Simulation summary

| compound | space group | theory | result |
|---|---|---|---|
| Sc₄NSe₂S | P2/m | r²SCAN | bulk modulus B_0 109 GPa |
| BaZnOTe | Cmcm | r2SCAN+rVV10 | energy spacing of the two uppermost valence bands 0.15 eV |
| AuAs₂ | C2/c | r²SCAN | V_zz(As) -7.99 ×10²¹ V/m²; asymmetry parameter of the electric field gradient at As 0.68; unsigned quadrupole coupling constant (QCC) of As 60.1 MHz; position of the highest-frequency peak in the arsenic NQR spectrum 32.3 MHz |
| Mg3Ru2IrSn3 | P-62m | r²SCAN | average Bader volume of Mg 5.5 Å³; average Bader volume of Ru 22.9 Å³; average Bader volume of Ir 29.0 Å³; average Bader volume of Sn 22.0 Å³ |
| ScPt5Ga | P4/mmm | r²SCAN | volume-specific absorption cross-section σ_abs/V of a small sphere in H₂O (400–700 nm) 8.4 μm²/μm³; volume-specific absorption cross-section σ_abs/V of a small sphere in H₂O (700–1350 nm) 4.6 μm²/μm³ |
| Mg₃In₄Sn | C2/m | r²SCAN | real dielectric function ε_1(633 nm) -26; imaginary part of the relative permittivity at 633 nm 14 |
| Ca6IrAg5 | Cmmm | r²SCAN | unscreened Drude ħω_p 4.95 eV; minimum principal-axis bare plasma energy ħω_p,min 4.83 eV; energy of the lowest-lying plasmon 10.53 eV; plasmonic figure of merit −ε′/ε″ at 633 nm 0.82; fraction of incident sunlight absorbed by an opaque specimen 32 %; visible light transmittance of a 10 nm film 44 % |
| Pd₅AuZn₆ | Cmmm | r²SCAN | volume-specific absorption cross-section σ_abs/V of a small sphere in H₂O (400–700 nm) 27 μm²/μm³; volume-specific absorption cross-section σ_abs/V of a small sphere in H₂O (700–1350 nm) 4.3 μm²/μm³ |